Simulation summary

formula & space group & system & method & lattice thermal conductivity κL of an individual 100 nm crystallite along the a axis [W/mK] & κL along b in a single 100 nm grain [W/mK] & lattice thermal conductivity κL of an individual 100 nm crystallite along the c axis [W/mK] \\
\hline
AlCa₃N₃ & P2₁/c & at a temperature of 600 K & r²SCAN & 2.0 & 1.9 & 1.9 \\
Al₂Mg₂BaN₄ & Cm & at a temperature of 600 K & r²SCAN & 3.4 & 6.2 & 3.2 \\